First-principles data

## V8C7 (P4332), dilute S solute
r2SCAN results
enthalpy of solution of S: 1.34 eV
S solution enthalpy at saturation: 2.77 eV
lattice volume change per dissolved sulfur atom: 9.6 Å3

## Ta5P6 (10-13) surface (P6_3/mcm, No. 193)
r2SCAN results
surface energy σ: 1.10 J/m²

## CrCu63 (Fm-3m, No. 225)
r2SCAN results
V/N: 11.5 Å³/atom

## Sr2Pd2Pt2P3 (I-4m2), (114) surface
RPBE results
E_ads(H) from RPBE: -0.19 eV
E_ads(S) from RPBE: -0.633 eV
ΔE_H* − ΔE_S* (RPBE): 0.44 eV